rev-vdW-DF2 run on adsorbed CH3NHC on Cu(111) finished: shortest bond from adsorbate C to surface Cu = 1.91 Å, longest C-N bond length within the adsorbate = 1.46 Å, N-H bond length within the adsorbate = 1.02 Å, C-H bond length within the adsorbate = 1.10 Å